Computed values

formula	symmetry	method	remark	calculated energy band gap [eV]	measured
tetragonal WKOF₅	I4mm, No. 107	DD-r2SCANH with spin-orbit coupling	-	10.18	-
tetragonal AlPt₂LaGe	P4/nmm, No. 129	r²SCAN	-	0.00	-
triclinic MoNICl₂	P1̄, No. 2	HSE	-	1.54	-
trigonal Mo₂Co₃Br₁₂	P31m, No. 157	r2SCAN+U+rVV10	-	2.58	-
tetragonal MgXeF₄	P4/mmm, No. 123	GGA-PBE	-	0.00	-
orthorhombic HfMg₂Se₄	Imma, No. 74	r²SCAN	-	1.29	-
monoclinic LaAsOSe₂	P2₁/m, No. 11	GW (G0W0 from r2SCAN)	-	0.64	-
trigonal Cu₆SI₄	P3m1, No. 156	r2SCAN+D3	-	0.00	-
rhombohedral ErCl₃	R3̄c, No. 167	HSE	4f levels left out	6.16	-
rhombohedral GaTeI	R3m, No. 160	r²SCAN	-	1.20	-
tetragonal Ag₂SrSiS₄	I4̄2m, No. 121	DD-RSH-CAM with spin-orbit coupling	-	2.30	band gap = 2.08 eV (tetragonal)
PbMgSc2O5	Cmcm	HSE	-	4.05	-